Simulation summary

Calculations on the (110) facet of orthorhombic ZrFe2SrO6 in Pmn2_1 (8.8 Å thick film) with WC (remark: not the ground state; doubtful: it includes the strain energy of another functional's geometry) yield a surface energy per unit area of 1.62 J m-2.
Calculations on a Hg dopant on an Au site (HgAu) in orthorhombic AuYCaSeTe2 in Cmcm (1 of 6 replaced) with r²SCAN yield a substitution energy of 1.09 eV.
Calculations on the (110) facet of tetragonal AlCuNb in I4mm (8.1 Å thick film) with PET-OMat-S (machine-learned potential) yield a surface energy per unit area of 1.83 J m-2.
Calculations on In substituting for Al (8-fold site) in RuRh2Al3 in P4/mmm (1 in 12) with r2SCAN+rVV10+SOC yield a substitution energy of 1.82 eV.
With optB88-vdW, we obtain for a N dopant on a S site (NS) (site 1 of 6) in monoclinic MoTaS3Te in Pm (1 of 12 replaced) a density of electronic states g(E) within roughly 0.4 eV on either side of the Fermi level of 0.424 states/eV per atom.
Calculations on the (010) facet of orthorhombic Mg2GeO4 in Pbam (9.0 Å thick film) with HSE06 yield an electron affinity (EA) of 2.50 eV.
Calculations on the (010) facet of monoclinic AlCuSeTe in Cc (16.3 Å thick film) with BLYP (remark: doubtful: it includes the strain energy of another functional's geometry) yield a surface energy per unit area of 0.21 J m-2.
Calculations on triclinic RbBr2Cl in P-1 with AM05 yield a computed max. energy gap near EF of 2.204 eV and a computed HOMO-LUMO energy gap ΔEHL of 2.204 eV.
With HSE06, we obtain for a Br dopant on a Se site (BrSe) in tetragonal Co2CsSe2 in I4/mmm (1 of 10 replaced) a density of electronic states g(E) within roughly 0.4 eV on either side of the Fermi level of 0.165 states/eV per atom, a degree of spin polarisation around EF of -62.25 %, a net μ_spin per cell of 24 μ_B and a largest local spin magnetic moment μ_spin of 2.248 μ_B.
Calculations on a Te dopant on a S site (TeS) in tetragonal ordered LaSe0.5S0.5 in P4/mmm (1 of 8 replaced) with PBEsol yield a substitution energy of 1.38 eV.
Calculations on the (100) surface of Zr2TiGa2 in P4/mbm (7.0 Å film) with r²SCAN yield a net spin moment of 0.50 μB per atom.
With GFN1-xTB (tight binding), we obtain for monoclinic Ru8Ir in C2/m a volume per atom of 14.1 Å³ per atom.